First-principles data

formula, space group, case, theory, remark, top zone-centre optical mode [1/cm]
HfTaNiSi3, Amm2, -, GGA-PBEsol, without LO-TO splitting, 395
MgCd2SeTe2, No. 8, under 2 GPa pressure, r²SCAN, without LO-TO splitting, 300
TaAu, No. 129, -, MACE-MPA-0 (machine-learned potential), without LO-TO splitting, 124
Ga5N3As2, No. 160, with the lattice vectors of Ga5N3P2, r²SCAN, without LO-TO splitting, 679